Computed values

| Formula | Space group | Theory | Remark | Bulk over shear modulus | Longitudinal sound speed [km/s] | Transverse sound speed [km/s] | Mean sound speed [km/s] | Debye temperature [K] | Minimum lattice thermal conductivity [W/(m K)] |
|---|---|---|---|---|---|---|---|---|---|
| monoclinic Al2Eu3Ge4 | #12 | DFT-r2SCAN | metallic, and in good metals electrons carry most of the heat | 1.47 | 4.06 | 2.43 | 2.68 | 281 | 0.61 |